Q: What does PET-OMat-S (machine-learned potential) give for Ca$_8$InN$_4$ [R$\bar{3}$m]?
A: The polycrystalline shear modulus in the Voigt-Reuss-Hill approximation is 11.72 GPa, the VRH Young's modulus is 30.53 GPa, the C$_{11}$ is 84.28 GPa, the C$_{12}$ is 23.75 GPa, the C$_{13}$ is 8.96 GPa and the C$_{33}$ is 25.13 GPa.

Task: estimate the AM05 result for ZrRuSb [P31m].
Answer: cell volume per atom 18.5 Å³/atom

Q: What does PBEsol give for NaInPH [P6$_3$mc]?
A: The cell volume per atom is 19.8 Å³/atom.

Q: What does SOGGA give for Rh$_4$Co$_5$ [I4/mmm]?
A: The magnetic moment is 1.02 Bohr magnetons per atom.